Computed values

L10 PdMn (space group P4/mmm) | SCAN | density of states within about 0.4 eV of the Fermi level 0.403 states/eV per atom | largest spin moment on one atom 4.180 μB [experiment: PdMn (CuAuI type, P4/mmm): ordered moment 4.4 μB (for Mn, 298 K, neutron diffraction)]
IrInO4 (space group P21/c) | DFT (LDA) | density of states within about 0.4 eV of the Fermi level 0.537 states/eV per atom
Ti3GaN2 (space group P63/mmc) | DFT (LDA) | density of states within about 0.4 eV of the Fermi level 0.490 states/eV per atom
Al9Ni2Ti (space group P-1) | BEEF-vdW | density of states within about 0.4 eV of the Fermi level 0.485 states/eV per atom
Cd8Pt3Cu (space group Pm-3m) | HISS | density of states within about 0.4 eV of the Fermi level 0.322 states/eV per atom | highest zone-centre vibration of the computed cell 154.7 cm⁻¹ | energy of mixing from PtCd2 and CuCd2 in the Fm-3m structure 5.061 meV/atom
WIrO4 (space group I41md) | DFT-r2SCAN (remark: doubtful) | density of states within about 0.4 eV of the Fermi level 0.126 states/eV per atom | largest spin moment on one atom 0.585 μB
ordered Pd2Si0.5Ge0.5 (space group Imma) | WC | density of states within about 0.4 eV of the Fermi level 0.199 states/eV per atom
WMo5Nb6 (space group Imm2) | DFT-PBEsol | density of states within about 0.4 eV of the Fermi level 0.688 states/eV per atom | shear modulus (Hill average) 84.99 GPa | Young's modulus (Hill average) 227.6 GPa | highest zone-centre vibration of the computed cell 259.5 cm⁻¹ | energy of mixing from NbW and NbMo in the Fd-3m structure -0.381 meV/atom | Poisson's ratio (Hill average) 0.339